DFT results

Within HSE06 with spin–orbit coupling, holes in AlSiCN in P3m1 is found to have a peak relaxation-time-normalized power factor at 300 K of 15 ×10¹⁰ W/(m K² s), a peak relaxation-time-normalized power factor at 600 K of 39 ×10¹⁰ W/(m K² s) and a peak relaxation-time-normalized power factor at 900 K of 63 ×10¹⁰ W/(m K² s). Within hybrid DFT (HSE06), monoclinic LiO2Y is found to have a high-frequency dielectric constant ε_∞ of 3.29, an index of refraction of 1.82, a Δn of 0.025, a sub-gap reflectivity R of 0.084 and an α_e of 5.36 Å³ per formula unit.